Simulation summary

1. antipolar Pbca phase of Hf0.5Zr0.5O2 with Lu substituted on 6.25% of the cation sites and 1.56% of the O sites vacant for charge compensation, clamped to the polar phase's (001) plane at 0% biaxial strain, in its own lowest orientation, one quasi-random Hf15Zr15Lu2O63 cell: r2SCAN+rVV10 effective number of nearest neighbors of Lu 6.4, average length of bonds to Lu 2.220 Å, effective number of nearest neighbors of Hf 6.8, average length of bonds to Hf 2.136 Å, effective number of nearest neighbors of Zr 6.7, average length of bonds to Zr 2.149 Å